Formula; Symmetry; Case; Method; Result
RuIr; R-3m; (11-20) surface, 5.4 Å film; DFT (PBE); "mean distance to the nearest neighbour 2.557 Å; distance between the film's outermost nuclei 3.718 Å; shortest distance between two atoms 2.549 Å"
MoNbSe₄; P-6m2; W substituting for Mo (WMo), substituted fraction x = 1/4; PBE+D3(BJ); substitution energy 0.36 eV
Ta2NbC3; P-3m1; (10-10) surface, 8.2 Å film; DFT (PBEsol); density of states within about 0.2 eV of the Fermi level 0.370 states/eV per atom
LaLu₃Zr₄O₁₄; R-3m; -; SevenNet-l3i5 (machine-learned potential); "shear modulus (Hill average) 82.46 GPa; Young's modulus (Hill average) 211.7 GPa; highest zone-centre vibration of the computed cell 754.0 cm⁻¹"